TASK on r2SCAN geometries run on Ta-substituted R3m InGaZnO4 (In-site fraction 4%, dopant density 4.9×10²⁰ cm⁻³), crystalline, Ga and Zn in distinct layers, ordered neutral dopants, lattice constants fixed at pristine r2SCAN values, SOC neglected (remark: the same calculation in HSE06 missed its lab check) finished: calculated change in the band gap on doping (between the host-like band edges) = -0.046 eV
RPBE ΔSCF on r2SCAN+rVV10 geometries run on bare Pd(111), C atom (in C6H5CoO; bonded to O and Co, and to Pd of the surface) of the adsorbed product of the step CoCp(CO)2 → Co(C5H5)(CO)* + CO*, coverage 0.95 per nm² (remark: its lab check passed, but had no case like this; may be in another magnetic state; the product may have lower forms) finished: core-level C 1s binding energy (from the Fermi level, calibrated to one measured line) = 285.54 eV
r²SCAN run on monoclinic HfO2, pair made of a Ba-for-Hf substitution and the F interstitial (Ba_Hf–F_i), charge -3, on the O site with 3 Hf at 2.04 to 2.14 Å, atom: O with 3 Hf at 1.97 to 2.81 Å, 2 O at 2.36 to 2.54 Å, 1 F at 2.47 Å and 1 Ba at 2.51 Å, part of the defect finished: Bader charge of O (ground state) = -1.28 e
rev-vdW-DF2 run on adsorbate-free Ni(111) surface, ordered monolayer of the carboxylic acid C12H24O2 (R-COOH → RCOO* + ½ H2, R = undecyl), 3.85 molecules/nm², 1 per cell (remark: not checked against measurements; uncertain by about 0.2 μB) finished: change in the ferromagnetic slab's spin moment on coating = 0.1 μB per molecule
r²SCAN run on amorphous phase of In-Ga-Zn-O with 1:1:2 cation stoichiometry, In atom (bonded to 5 O; 3.64 Å from the defect) at interstitial H (charge -1; as H on metal; nearest metals Ga at 1.7 Å, In at 1.9 Å, Zn at 2.8 Å, Zn at 2.9 Å and Zn at 3.2 Å) (remark: not checked against measurements; a learned potential made the glass; usually not the lowest form at this charge; without the cell's charged background, about 0.2 eV higher per unit of positive charge; with the core hole its sign may differ) finished: initial-state In 1s binding-energy shift (relative to its element's mean in the defect-free film) = 0.14 eV, initial-state In 1s binding-energy shift (relative to the same atom without the defect) = -0.16 eV
LC-ωPBE-D3(BJ)/SMD//B3LYP-D4 run on the aqueous cleavage of the Ge-Si bond of Ge(SiH3)(OH)2-SiH3 (a cluster model of SiGe) by HF, 6 further explicit waters, etchant at 1 mol/L, associative path (remark: this method missed its lab check; the change with temperature is unreliable; ωB97M-V's barriers for Ge and SiGe are far above those from measured etch rates) finished: log10 of the Eyring rate per bond in s⁻¹ (80 °C, 1 mol/L of etchant) = -12.6
HSE06 ΔSCF run on 4H-SiC(1-100) with an overlayer of SiO2, C atom (bonded to 4 Si at 1.86 to 1.90 Å; 2.3 Å from the defect's centre; 3.7 Å into the 4H-SiC from the interface) at interstitial H (charge -1; 5.5 Å into the 4H-SiC from the interface) in a stack (remark: atoms' shifts narrowly missed their lab check; one small model of the interface) finished: core-level C 1s binding-energy shift (relative to the same atom without the defect) = -0.75 eV
r2SCAN+rVV10 run on α-cristobalite SiO2(101) with 4.9 single silanols per nm², band of the bend of OH bonded to Si (mixed with the Si-O stretch of OH bonded to Si; the lower in wavenumber of 2 such; one mode per cell) at the reacting site after the step O-H* + SiMe3(OMe) → O-SiMe2(OMe)* + CH4, 1.6 nm² cell (remark: not checked against measurements; the product may have lower forms) finished: infrared intensity (per cell, field normal to the surface) = 99 km/mol
ωB97X-D3(BJ) run on gas-phase oxidative addition Rh(C2H4)Cp + Cl2 → Rh(C2H4)CpCl2 finished: Cl-Cl distance (broken bond, in the product) = 3.27 Å, Cl-Cl Mayer bond order (broken bond, in the product) = 0.00, Rh-Cl distance (shorter new bond in the product) = 2.32 Å, Rh-Cl Mayer bond order (shorter new bond in the product) = 0.84, Rh-Cl distance (longer new bond in the product) = 2.34 Å, Rh-Cl Mayer bond order (longer new bond in the product) = 0.85
DD-r2SCAN run on rhombohedral LaAlO3, Co-for-Al substitution (Co_Al), net magnetization 2 μB (q = 0), 3 μB (q = -1), metastable geometry for q = 0 (remark: a lower electronic state was found; from an extrapolated curve; such barriers missed their lab check, and real ones can be far lower) finished: classical capture barrier from the configuration-coordinate curves (hole capture at charge -1) = 0.33 eV
r²SCAN run on amorphous indium-gallium oxide (1:1 In:Ga), In atom (neighbours O at 2.08, 2.08, 2.10, 2.14 and 2.28 Å; nearest metal In at 3.03 Å; 2.28 Å from the defect) at an O vacancy (charge +2; the missing O was bonded to 1 In and 2 Ga; nearest metals Ga at 2.1 Å, In at 2.3 Å, Ga at 2.4 Å, Ga at 3.0 Å and In at 3.5 Å) (remark: such values missed their lab check, which had only other elements; a learned potential made the glass) finished: quadrupole coupling C_Q of ¹¹⁵In = 295 MHz, field-gradient asymmetry η = 0.35
BEEF-vdW on rev-vdW-DF2 geometries run on adsorbate-free Pt(111) surface, ordered monolayer of the sulfonic acid C8H18O3S (R-SO3H → RSO3* + ½ H2, R = octyl), 4.28 molecules/nm², 2 per cell (remark: not checked against measurements; includes a rearrangement of the surface) finished: reaction energy per molecule (from the uncoated surface and the gas, negative if favourable) = -0.60 eV